First-principles data

RuPt3 (Pm-3m) by GGA-PBEsol => bulk modulus 303 GPa
Ti4IrZn3 (No. 123) by PET-OMat-S (machine-learned potential) => bulk modulus 132 GPa
TaV5Se4 (No. 65) by rVV10 => bulk modulus 71 GPa
Ca2CuSi (No. 38) by GGA-PBEsol => bulk modulus 47 GPa
Mo2RhPt (No. 47) by GGA-PBEsol => bulk modulus 301 GPa
B8 AlAs by GGA-PBEsol => bulk modulus 90 GPa [expt.: bulk modulus 73 GPa (NiAs type, high-pressure phase, extrapolated to zero pressure, EDXD)]
Ba3Sc4O9 (No. 148) by GGA-PBEsol => bulk modulus 131 GPa
Sn2Si3C3 (Pm) by HSE => bulk modulus 100 GPa
ZrGa2Ge (No. 123) by GGA-PBEsol => bulk modulus 105 GPa
CaVB4 (No. 191) by GGA-PBEsol => bulk modulus 191 GPa
Ca2InSbO6 (C2/m) by MACE-MPA-0 (machine-learned potential) => bulk modulus 136 GPa
SnPbSi2O8 (Cmmm) by r²SCAN => bulk modulus 239 GPa
KAuSe (Pnma) by PET-MAD-S 1.6 (machine-learned potential) => bulk modulus 11 GPa
CaB2HfO6 (R-3c) by SevenNet-l3i5 (machine-learned potential) => bulk modulus 111 GPa
Ba2La2O5 (No. 12) by r²SCAN => bulk modulus 93 GPa
Ir4Ni (I4/m) by PET-OMat-S (machine-learned potential) => bulk modulus 303 GPa
Y3Au2Ag (No. 123) by GGA-PBEsol => bulk modulus 88 GPa
Y2Pt3CuAl2 (No. 156) by GGA-PBEsol => bulk modulus 127 GPa
MgZnAl (No. 189) by GGA-PBEsol => bulk modulus 66 GPa
Cd2HgS2Te (No. 44) by PET-OMat-S (machine-learned potential) => bulk modulus 45 GPa
Pb2SSe (No. 166) by PET-OMAD-S (machine-learned potential) => bulk modulus 50 GPa
MgNiP (P63/mmc) by GGA-PBEsol => bulk modulus 105 GPa
In3Ga2PAs4 (No. 44) by PET-OMat-S (machine-learned potential) => bulk modulus 54 GPa
ScCo2BSi (No. 107) by SevenNet-l3i5 (machine-learned potential) => bulk modulus 202 GPa
W3ZnCd2Al6 (No. 69) by GGA-PBEsol (remark: doubtful: it relaxed to a cell whose proportions differ from the given one's by over 8%) => bulk modulus 154 GPa
Ge4S7Te (No. 160) by r²SCAN => bulk modulus 53 GPa
ZrVSe2Te2 (P3m1) by rVV10 => bulk modulus 32 GPa
Hf3MoC4 (No. 47) by GGA-PBEsol => bulk modulus 274 GPa
Ag3Al5 (No. 25) by GGA-PBEsol => bulk modulus 99 GPa
TaNb3Se8 (No. 166) by rVV10 => bulk modulus 40 GPa
MgZn4Se2STe2 (No. 8) by SevenNet-0 (machine-learned potential) => bulk modulus 49 GPa
AsPO2F6 (No. 2) by rVV10 => bulk modulus 15 GPa